compound, symmetry, system, method, result
AuSi, Cmcm, (021) surface, r2SCAN, electron work function 4.68 eV
MnPtSeO6, P-31c, -, PBEsol+DMFT at 600 K with no U on the anions, "photon energy at which an insulator's DMFT absorption coefficient reaches 5 μm⁻¹ 2.2 eV; DMFT absorption coefficient at 633 nm 1.3 per μm; DMFT reflectance at 633 nm 25 %; calculated paramagnetic bandgap Eg in the dynamical mean-field theory optics calculation 1.8 eV; α_sol (200 nm film, DMFT) 32.4 %"